a-SiCN:H (21 at.% H, Si46N32C26H28), reaction Si-C + HF → Si-F + H-C of one molecule with one Si-C bond, one representative site: d(Si–C) = 1.88 Å, attacked Si neighbors 4 C, leaving C neighbors 1 H + 3 Si, ∠Si–C–X = 92°, 113°, 137° from this bond by transition-state theory on r2SCAN+rVV10 (remark: not checked against measurements; the glass is a bond-switching model; this glass's gap and easiest reactions may be those of defects; may be several orders of magnitude too high; the highest of 2 saddles; no tunnelling or back reaction) => log10 of the rate constant in s⁻¹ (once the molecule is beside the bond, 25 °C) -3.3, log10 of the rate per bond in s⁻¹ (in equilibrium with the gas at 1 bar, 25 °C) -8.4
underdense amorphous InGaZnO4 of density 5.24 g/cm³, O atom (bonded to 2 Ga and 1 Zn; 2.94 Å from the defect) at an O vacancy holding one H (charge -1; as H on metal; the missing O was bonded to 2 Ga and 1 Zn; nearest metals Ga at 1.8 Å, Zn at 2.0 Å, Ga at 2.8 Å, Zn at 3.1 Å and Zn at 3.6 Å) by LAK on r2SCAN geometries (remark: such values missed their lab check; a learned potential made the glass; it may ionize in a larger cell; metals trap two of the electrons, and in HSE06 such forms are almost never as stable as charge +1) => quadrupole coupling C_Q of ¹⁷O -4.60 MHz
the reaction Cu(CF3C(O)CC(CF3)O)* → Cu* + CF3C(O)CC(CF3)O* on Al-terminated θ-CuAl2(001) by optB88-vdW//rev-vdW-DF2 (remark: this method puts whole depositions too far uphill; the surface itself rearranges) => reaction energy (each species adsorbed separately) -0.38 eV
alpha-quartz SiO2, point defect Cr(Si), charge -2, spin 2, about C2 symmetry, nucleus: Cr with 4 O at 1.97 to 1.98 Å, part of the defect and with the most spin by r2SCAN on HSE06 geometries => net spin on the atom (in its Voronoi cell) 3.635 electrons
H-decorated O vacancy near the interface of amorphous Al2O3 on amorphous InGa3Zn2O8, in the amorphous InGa3Zn2O8, 0.8 Å away from interface 2 by HSE06 hybrid DFT (remark: one site in one model; a lower structure may be missing; the passivant doesn't stay bonded at the defect; includes a wider rearrangement of the stack; not checked against measurements) => passivation reaction energy (negative if exothermic) exchanging atoms with H2 molecules (Fermi level at mid-gap of amorphous InGa3Zn2O8) -1.87 eV
the gas-phase dissociative ionization e⁻ + CF3CHFCHF2 → CHF2CFCF3⁺ + H + 2 e⁻, parent molecule: 1,1,1,2,3,3-hexafluoropropane by B2GP-PLYP-D3(BJ)//ωB97X-D3(BJ) (remark: this method's mean absolute error is over its lab check's limit) => thermochemical threshold energy at 0 K 14.01 eV
bare (100) face of TiN, Ti atom (bonded to 4 Cl, and to N of the surface) of intact adsorbed TiCl4, surface coverage 0.86 nm⁻² by r2SCAN ΔSCF on r2SCAN+rVV10 geometries (remark: its lab check passed, but had no case like this; less sure for a transition metal in a compound) => core-level Ti 2p3/2 binding-energy shift (relative to the substrate's own line) 0.11 eV, initial-state part of the Ti 2p3/2 shift (relative to the substrate's own line) 0.44 eV, final-state (screening) part of the Ti 2p3/2 shift (relative to the substrate's own line) -0.33 eV
amorphous HfO2 with 6.7×10¹⁴ OH/cm², reaction O-H* + HfCl4 → O-HfCl3* + HCl at a full inhibitor layer of 2,2,6,6-tetramethyl-3,5-heptanedione (enol) (bound by Hthd + OH* → C11H19O2* + H2O; 1.7 per nm²), less one molecule per cell,, cell footprint 1.19 nm² by optB88-vdW//r2SCAN+rVV10 (remark: not checked against measurements; an unconfirmed saddle; one patch of a glass that a learned potential made) => transition-state energy (relative to the separated reactants) -1.92 eV, activation barrier (from the adsorbed state) 0.57 eV, shift of the transition-state energy by the inhibitor (inhibited less uninhibited surface, each at its best site) -0.43 eV
gas-phase reaction SnCl3(O2CH) → SnHCl3 + CO2 by CCSD(T)//PBE0-D3(BJ) (remark: not checked against measurements) => activation enthalpy at 298 K (one step) 179.3 kJ/mol
anatase TiO2:Nd,F (1 Nd replacing Ti, 1 F replacing O, 8-formula-unit cell), lowest-energy ordering found, mechanically free, monoclinic Cm, ideal anatase axes chosen so that a ≤ b by DFT (PBEsol) (remark: not checked against measurements; includes local shifts around the defects) => mean polar displacement of Ti along a 0.027 Å, mean polar displacement of Ti along b 0.000 Å, mean polar displacement of Ti along c 0.063 Å
Ta6Zn7 in R-3m, r2SCAN structure by LAK => product ρλ of resistivity and mean free path (constant mean free path, along a) 39.2 ×10⁻¹⁶ Ω m², product ρλ of resistivity and mean free path (constant mean free path, along c) 21.4 ×10⁻¹⁶ Ω m², product ρλ of resistivity and mean free path (constant mean free path, from the conductivity's mean over directions) 30.7 ×10⁻¹⁶ Ω m²
O in an interstitial site of the Σ3 (111)[1-10] symmetrical tilt boundary in CsCl-structured NiAl, one solute per 0.57 nm² of boundary area by DFT (PBEsol) (remark: not checked against measurements) => Rice-Wang change in the work of separation per solute atom (negative if embrittling) (solute at its most stable site on either fracture surface) -1.10 eV